Calculated properties

ZrTi3Zn (Cmcm) | DFT-r2SCAN | field gradient Vzz (Zr) 0.97 ×10²¹ V/m² | field gradient's asymmetry (Zr) 0.07 | quadrupole coupling size (Zr) 4.14 MHz | highest NQR line (Zr) 1.24 MHz | field gradient Vzz (Zn) 1.41 ×10²¹ V/m² | field gradient's asymmetry (Zn) 0.28
Ca3AgGa3Ge2 (P-62m) | DFT-r2SCAN | quadrupole coupling size (Ge) 71.8 MHz | highest NQR line (Ge) 12.0 MHz
Ca2NiPt2 (Immm) | DFT-r2SCAN | mean Bader basin volume (Ca) 13.5 Å³ | mean Bader basin volume (Ni) 18.4 Å³ | mean Bader basin volume (Pt) 27.1 Å³
FrNiO2 (C2/m) | r2SCAN+U | sizes of spin moments (with spin-orbit coupling, Ni) 0.82 μB
Na2Cr2AsS6 (C2/m) | DFT-r2SCAN | energy of formation -0.95 eV per atom
C10H14FN5O5 (P2_1) | r2SCAN+rVV10 shifted to the HSE06 gap | refractive index at long wavelengths 1.68 | electronic permittivity 2.83 | refractive index at 589 nm 1.71 | birefringence at long wavelengths 0.267 | birefringence at 589 nm 0.303 | Abbe number 30
PtAu4 (I4/m) | DFT-r2SCAN | absorption of a small sphere in water (400 to 700 nm) 21 μm²/μm³ | absorption of a small sphere in water (700 to 1350 nm) 5.8 μm²/μm³
Zr6O (Pnma) | DFT-r2SCAN | states at the Fermi level per eV per atom of its element (Zr 4d) 0.82 | states at the Fermi level per eV per atom of its element (O 2p) 0.031
VOF (Pnma) | r2SCAN+U | energy above hull 31 meV/atom | density 4.81 g/cm³ [expt.: VOF (rutile, P42/mnm): density 4.46 g/cm³ (directly observed density)]
HgGa2Se2 (R-3m) | DFT-HSE06 | calculated least direct gap 1.85 eV | calculated band gap with spin-orbit coupling 1.70 eV | calculated least direct gap with spin-orbit coupling 1.81 eV
Ti2Ni3Rh3 (Pmmm) | DFT-r2SCAN | reflectance (450 nm) 68 % | reflectance (550 nm) 67 % | reflectance (633 nm) 65 % | reflectance (650 nm) 65 %
SrPtV2O8 (P-3m1) | DFT-r2SCAN | mean electron mass 2.80 electron masses